perovskite (SrZrO3)_8 containing 1 substitutional Si at Zr positions (sp. gr. R-3, zero applied stress) was studied in r2SCAN+rVV10 (remark: not checked against measurements), where its ⟨Sr–X⟩ bond length equals 2.696 angstrom, its shortest Sr bond length equals 2.484 angstrom, its effective coordination number (ECN) of strontium equals 8.7, its largest deviation of Sr from its ideal lattice site equals 0.16 angstrom, its ⟨Zr–X⟩ bond length equals 2.084 angstrom and its shortest Zr bond length equals 2.051 angstrom.
the Ruddlesden-Popper phase Sr5Zr4O13 (stress-free, space group Cmc21) was studied in r2SCAN+rVV10 (remark: not checked against measurements), where its ⟨Sr–X⟩ bond length equals 2.639 angstrom, its shortest Sr bond length equals 2.433 angstrom, its effective coordination number (ECN) of strontium equals 7.1, its largest deviation of Sr from its ideal lattice site equals 0.22 angstrom, its ⟨Zr–X⟩ bond length equals 2.096 angstrom and its shortest Zr bond length equals 2.083 angstrom.
Within r2SCAN+rVV10, (La, Na) co-doped SrHfO3 perovskite (1 La and 1 Na on Sr sites per 8 f.u.) (min-energy config. found, stress = 0, SG Pm) (remark: not checked against measurements) is found to have a ⟨Sr–X⟩ bond length of 2.667 angstrom, a shortest Sr bond length of 2.489 angstrom, an effective coordination number (ECN) of strontium of 8.1, a largest deviation of Sr from its ideal lattice site of 0.21 angstrom, a ⟨La–X⟩ bond length of 2.573 angstrom and a shortest La bond length of 2.428 angstrom.
perovskite-phase SrTiO3 with Ba occupying 1 of the Sr sites and Zr occupying 1 of the Ti sites in 8 formula units (one quasi-random cell, stress-free, space group R3) was studied in r2SCAN+rVV10 (remark: not checked against measurements), where its ⟨Sr–X⟩ bond length equals 2.738 angstrom, its shortest Sr bond length equals 2.586 angstrom, its effective coordination number (ECN) of strontium equals 11.0, its largest deviation of Sr from its ideal lattice site equals 0.13 angstrom, its ⟨Ba–X⟩ bond length equals 2.811 angstrom and its shortest Ba bond length equals 2.712 angstrom.
Within r2SCAN+rVV10, perovskite SrHfO3 with 1 Bi for Sr and 1 Na for Sr in 8 formula units (lowest arrangement found, stress-free, space group P1) (remark: not checked against measurements; functionals give different space groups) is found to have a ⟨Sr–X⟩ bond length of 2.662 angstrom, a shortest Sr bond length of 2.477 angstrom, an effective coordination number (ECN) of strontium of 8.1, a largest deviation of Sr from its ideal lattice site of 0.23 angstrom, a ⟨Bi–X⟩ bond length of 2.418 angstrom and a shortest Bi bond length of 2.283 angstrom.